Relaxed structures from a DFT study of vanadium (V, which isn't a vacancy) on Ga's site in InGaZnO4 (P2/m); Ga and Zn ordered in rows

They can include metastable forms, forms that only their symmetry keeps from distorting, and reference structures, such as a clean host or a free molecule. Many lattices were held, and may come from another functional. Learned potentials proposed many of the starting structures, and made any amorphous part.

A supercell with the defect (23 Ga, 24 In, 96 O, 1 V and 24 Zn atoms, net moment 2 μB), relaxed in HSE06:
168
Lattice="-6.6269 -7.6318 8.5523 -6.6422 7.5823 -8.6074 -3.3892 -9.5682 -8.6349" pbc="T T T"
O -9.953 -1.989 -14.962
Ga -8.341 -2.939 -14.739
O -13.344 -5.801 -12.827
O -6.706 -5.779 -12.796
O -8.357 -2.926 -12.797
O -10.011 -0.07 -12.767
O -10.002 -5.774 -12.691
O -11.65 -2.92 -12.69
O -8.314 2.809 -12.665
In -11.677 -4.838 -11.695
In -8.36 -4.827 -11.68
In -10.008 -1.973 -11.67
In -6.691 -1.961 -11.67
In -8.343 0.892 -11.658
O -11.704 -6.756 -10.7
O -6.718 -3.879 -10.672
O -8.359 -1.029 -10.664
O -8.363 -6.73 -10.563
O -10.011 -3.878 -10.561
Ga -13.355 -9.618 -8.653
Zn -11.676 -6.742 -8.715
Zn -5.043 -6.71 -8.679
Zn -6.694 -3.857 -8.688
Zn -8.339 -1.008 -8.681
Ga -6.721 -9.589 -8.622
Ga -8.372 -6.735 -8.622
Ga -10.021 -3.882 -8.62
Ga -5.033 -1.001 -8.596
Ga -6.68 1.851 -8.594
O -13.391 -7.736 -8.447
O -6.762 -7.709 -8.421
O -8.408 -4.853 -8.418
O -10.057 -2 -8.417
O -6.716 3.733 -8.391
O -9.971 -7.659 -8.323
O -11.62 -4.805 -8.321
O -4.985 -4.768 -8.302
O -6.631 -1.922 -8.293
O -8.28 0.93 -8.293
O -13.378 -9.63 -6.486
O -6.738 -9.599 -6.458
O -15.011 -6.764 -6.505
O -8.396 -6.744 -6.461
O -10.041 -3.892 -6.46
O -11.687 -1.038 -6.459
O -9.953 -9.552 -6.364
O -11.601 -6.698 -6.364
O -5 -6.645 -6.354
O -3.408 -3.867 -6.43
O -13.25 -3.843 -6.361
O -5.051 -1.012 -6.431
O -6.699 1.839 -6.433
O -8.347 4.689 -6.432
O -6.624 -3.809 -6.336
O -8.266 -0.962 -6.336
O -9.912 1.889 -6.336
O -4.918 4.754 -6.309
Ga -8.339 -10.523 -6.162
Ga -9.991 -7.671 -6.161
V -3.36 -7.649 -6.15
Ga -11.639 -4.816 -6.161
Zn -11.669 -10.545 -6.097
Zn -5.037 -10.53 -6.067
Zn -13.311 -7.694 -6.099
Zn -6.694 -7.661 -6.068
Zn -8.335 -4.809 -6.069
Ga -5.016 -4.774 -6.131
Zn -9.981 -1.956 -6.068
Ga -6.652 -1.93 -6.132
Ga -8.299 0.919 -6.133
Zn -3.346 -1.929 -6.041
Zn -4.992 0.923 -6.04
Zn -6.64 3.774 -6.041
O -8.348 -10.527 -4.22
O -9.999 -7.675 -4.22
O -11.647 -4.822 -4.219
O -5.014 -4.792 -4.188
O -13.294 -1.966 -4.217
O -6.659 -1.939 -4.19
O -8.306 0.914 -4.192
O -9.995 -13.383 -4.11
O -11.643 -10.529 -4.112
O -13.296 -7.673 -4.113
O -6.656 -7.647 -4.082
O -8.304 -4.794 -4.083
O -9.952 -1.94 -4.083
O -3.317 -1.914 -4.055
O -11.601 0.913 -4.083
O -4.964 0.941 -4.054
In -11.669 -12.446 -3.112
In -8.352 -12.431 -3.106
In -10 -9.579 -3.103
In -6.683 -9.566 -3.087
In -11.65 -6.726 -3.102
In -8.331 -6.713 -3.087
In -5.014 -6.7 -3.063
In -13.298 -3.873 -3.103
In -9.979 -3.859 -3.088
In -6.662 -3.844 -3.072
In -3.346 -3.832 -3.06
In -11.627 -1.005 -3.085
In -8.309 -0.991 -3.074
In -4.992 -0.978 -3.06
In -9.956 1.862 -3.077
In -6.639 1.875 -3.06
In -1.674 -0.967 -3.043
In -3.321 1.888 -3.042
O -11.694 -14.364 -2.114
O -6.71 -11.486 -2.093
O -8.358 -8.631 -2.092
O -10.007 -5.778 -2.093
O -3.372 -5.744 -2.056
O -11.654 -2.926 -2.094
O -5.02 -2.895 -2.063
O -6.667 -0.043 -2.063
O -8.352 -14.337 -1.987
O -10 -11.482 -1.987
O -11.651 -8.63 -1.986
O -13.3 -5.777 -1.984
O -6.666 -5.75 -1.954
O -8.312 -2.896 -1.957
O -9.957 -0.041 -1.959
O -5.024 -8.608 -1.948
O -1.677 -2.873 -1.93
O -3.325 -0.017 -1.929
Ga -8.359 -14.34 -0.052
Zn -6.683 -11.468 -0.108
Zn -8.33 -8.615 -0.107
Zn -9.977 -5.764 -0.107
Zn -3.345 -5.734 -0.073
Zn -11.623 -2.914 -0.109
Zn -4.991 -2.88 -0.078
Zn -6.638 -0.028 -0.078
Ga -10.013 -11.485 -0.046
Ga -5.028 -8.611 -0.009
Ga -6.673 -5.755 -0.012
Ga -8.32 -2.902 -0.015
Ga -1.686 -2.877 0.011
O -8.401 -12.457 0.162
O -10.048 -9.604 0.161
O -11.695 -6.752 0.16
O -5.062 -6.728 0.191
O -6.708 -3.873 0.19
O -8.354 -1.02 0.189
O -1.724 -0.997 0.214
O -9.957 -15.264 0.261
O -6.627 -9.534 0.29
O -8.271 -6.68 0.286
O -9.916 -3.829 0.283
O -3.286 -3.797 0.315
O -11.557 -0.979 0.277
O -4.931 -0.944 0.316
O -6.693 -5.766 2.148
O -8.339 -2.914 2.147
O -8.256 -8.571 2.247
O -9.901 -5.721 2.245
O -4.916 -2.837 2.273
Ga -6.644 -9.543 2.448
Ga -9.933 -3.842 2.449
Zn -8.324 -12.408 2.509
Ga -8.29 -6.691 2.45
Zn -4.987 -6.684 2.54
Zn -6.632 -3.829 2.539
Ga -3.305 -3.811 2.473
O -8.298 -6.695 4.392
In -6.632 -5.733 5.522
O -6.658 -7.651 6.52
Zn -6.626 -7.64 8.507
